GdCo3ZnB (P6/mmm) was studied in GGA-PBEsol, where its average current spin polarisation with electron–phonon scattering alone equals -69 %, its maximum spin polarization of the phonon-limited current over all directions equals 75 %, its unsigned mean current spin polarisation with phonon scattering alone equals 69 % and its smallest principal value of the phonon-limited resistivity tensor at 300 K equals 8.81 uOhm cm.
CoAs2O6 (P-31m) was studied in Boltzmann equation in r2SCAN+U (remark: without scattering by spins), where its κ$_{L}$,max/κ$_{L}$,min at 300 K from the r²SCAN+U phonon BTE equals 1.92, its lowest directional κ$_{L}$ at 300 K (r2SCAN+U, phonon BTE) equals 12.40 W/mK, its κ$_{l}$,avg (300 K, phonon BTE, r2SCAN+U) equals 20.00 W/mK and its average lattice thermal conductivity at 300 K for a grain size of 20 nm (r2SCAN+U) equals 6.91 W/mK.
The (0001) surface of InNbS2 (P-6m2) was studied in r2SCAN meta-GGA, where its surface formation energy equals 0.10 J/m².
Within HSE06 hybrid DFT, Cd$_{4}$OS$_{3}$ (P$\bar{4}$3m) is found to have a magnetic moment of 0.00 μB/atom.
Mg2Pd5Sn (Pbam) was studied in r2SCAN meta-GGA, where its modulus of rigidity (G) equals 54 GPa and its modulus of elasticity equals 143 GPa.
CdZn$_{3}$S$_{4}$ (I$\bar{4}$2m) (temperature: 300) was studied in Boltzmann equation in PET-MAD, on a structure that the potential relaxed and DFT didn't, where its coherence (tunnelling) conductivity normalised to total κ$_{L}$ at 300 K (BTE, MLIP force constants) equals 1.10 %, its MLIP-BTE ratio of four-phonon to total scattering for heat-conducting modes at T = 300 K equals 18.0 %, its MLIP-BTE mean free path Λ$_{50}$ at 50% thermal conductivity accumulation at 300 K equals 190.2 nm, its lattice thermal conductivity κ$_{a}$ at 300 K (Boltzmann transport, ML potential) equals 12.72 W/mK, its lattice thermal conductivity along the b axis at 300 K from the Boltzmann transport equation with a machine-learning potential equals 12.72 W/mK and its κ$_{L}$ along c at 300 K (MLIP-BTE) equals 10.97 W/mK.
Within r2SCAN meta-GGA, Ni$_{2}$Rh (Immm) is found to have an enthalpy of formation of 0.01 eV atom⁻¹.
A (101)-oriented surface of ZnZrNb$_{2}$O$_{8}$ (P2) was studied in r2SCAN+rVV10, where its surface formation energy equals 1.53 J/m².
Within r2SCAN, of the electrons alone, at long wavelengths, Zn$_{2}$GeSe$_{4}$ (I$\bar{4}$) is found to have a double refraction of 0.016 and an index of refraction (n) of 2.681.
HfO$_{2}$ (P$\bar{3}$m1) (temperature: 300, mass of: O, mass: 32.1) was studied in Boltzmann equation in r2SCAN+rVV10, with O's mass set to 32.1, where its orientation-averaged phonon thermal conductivity at 300 K from the Boltzmann transport equation using r²SCAN and a modified mass for one element equals 10.94 W/mK, its largest eigenvalue of κ$_{lat}$ (r2SCAN, phonon BTE, T = 300 K, one element's mass altered) equals 14.74 W/mK, its κ$_{lat}$ along the lowest-conductivity axis (T = 300 K, BTE, r²SCAN, mass of one atomic species changed) equals 3.32 W/mK, its ratio of κ$_{ph}$ along the most conductive direction to that along the least conductive at 300 K with one element assigned a different mass (Boltzmann transport, r²SCAN meta-GGA) equals 4.44, its mean phonon thermal conductivity of the isotopically pure crystal at 300 K from the Boltzmann transport equation in r2SCAN, with the mass of one element altered equals 10.96 W/mK and its mean fractional linewidth ⟨Γ/ω⟩ at T = 300 K from the phonon BTE (r2SCAN, one element assigned a different mass) equals 2.50 %.
Within r2SCAN meta-GGA, Mn$_{5}$CrO$_{8}$ (C2/m) is found to have a cutoff MFP giving half of the total lattice thermal conductivity at 300 K by the BTE with the r2SCAN meta-GGA of 63.6 nm and a fractional four-phonon contribution to the inverse lifetime of heat-carrying phonons at 300 K from Boltzmann transport theory at the r2SCAN level of 4.5 %.
Within r2SCANh, MnVO$_{4}$ (C2/c) is found to have a computed band gap of 2.13 eV.